DFT results

Y8HfN8F2 (space group #166)
functional: r2SCAN+rVV10
mean atomic volume: 14.0 Å³ per atom

Sc3HfC2 (space group #166)
functional: DFT-r2SCAN
mass per unit volume: 5.46 g/cm3
energy above the lowest-energy combination of other phases: 46 meV atom⁻¹
cohesive energy: 6.22 eV/atom
electronic DOS g(EF): 0.29 per eV per atom

Pt4Sn5 (space group P63/mmc)
functional: BEEF-vdW
calculated E_gap: 0.00 eV

UTaC2 (space group P63/mmc), neutral C vacancy, C-rich
functional: DFT-r2SCAN
energy of formation: 2.02 eV

HfTi2N3 (space group #12)
functional: DFT-r2SCAN
magnetic moment: 0.00 Bohr magnetons per atom

V3Cu4(105) surface (space group #139)
functional: DFT-r2SCAN
surface energy: 2.11 J m-2

Ba8Hf3Ta4O24 (space group P-3m1)
functional: DFT-r2SCAN
modulus of rigidity: 76 GPa
E-modulus: 194 GPa

Hf2RuBi2 (space group #139)
functional: DFT-r2SCAN
magnetic moment: 0.00 Bohr magnetons per atom

Ba2Sc5In3O2 (space group I4/mmm)
functional: DFT-r2SCAN
mean atomic volume: 23.8 Å³ per atom

TiTaW2(111) surface (space group #225)
functional: DFT-r2SCAN
surface energy: 3.19 J m-2

Co6ZnGa5 (space group #164)
functional: DFT-r2SCAN
modulus of rigidity: 97 GPa
E-modulus: 244 GPa

RbAgTe (space group #51)
functional: the study of doping limits (r2SCAN, against HSE06's band edges)
p-type dopability limit above the valence band edge: 0.18 eV
n-type Fermi-level limit below EC: 0.55 eV
lower of the n-type and p-type doping limits: 0.18 eV